Compound; Symmetry; Theory; Density [g/cm³]; E_compound − E_competing phases [meV/atom]; Energy of cohesion [eV atom⁻¹]; N(E_F) [per eV per atom]
CsTa16C8P4Se8; P-6m2; r2SCAN; 9.47; -1; 6.93; 0.26